{"compound": "Mg3Ga12Al intermetallic", "space_group": "P4/mmm, no. 123", "method": "r2SCAN", "unscreened free-electron (Drude) plasma energy [eV]": 8.95, "minimum unscreened ħω_p over polarizations [eV]": 8.16, "ħω of the lowest plasmon [eV]": 13.80, "−ε′/ε″ (633 nm)": 2.4, "absorptance averaged over the solar spectrum in the opaque limit [%]": 10, "luminous transmittance of a 10 nm thick film [%]": 10}
{"compound": "silver gallium sulfide (Ag2GaS3)", "space_group": "Imm2, no. 44", "method": "r2SCAN", "unscreened free-electron (Drude) plasma energy [eV]": 1.94, "minimum unscreened ħω_p over polarizations [eV]": 1.55, "ħω of the lowest plasmon [eV]": 1.71, "transparency window width above the plasmon energy [eV]": 0.00, "absorptance averaged over the solar spectrum in the opaque limit [%]": 70, "luminous transmittance of a 10 nm thick film [%]": 91}
{"compound": "MgGa3Al intermetallic", "space_group": "Cmce, no. 64", "method": "r2SCAN", "unscreened free-electron (Drude) plasma energy [eV]": 5.47, "minimum unscreened ħω_p over polarizations [eV]": 5.40, "ħω of the lowest plasmon [eV]": 13.82, "−ε′/ε″ (633 nm)": 1.0, "absorptance averaged over the solar spectrum in the opaque limit [%]": 18, "luminous transmittance of a 10 nm thick film [%]": 8}
{"compound": "Ti4MnFe", "space_group": "P4/mmm", "method": "r2SCAN", "unscreened free-electron (Drude) plasma energy [eV]": 3.21, "minimum unscreened ħω_p over polarizations [eV]": 2.36, "ħω of the lowest plasmon [eV]": 15.79, "absorptance averaged over the solar spectrum in the opaque limit [%]": 44, "luminous transmittance of a 10 nm thick film [%]": 17, "spectral width of the indefinite-permittivity range [eV]": 0.00}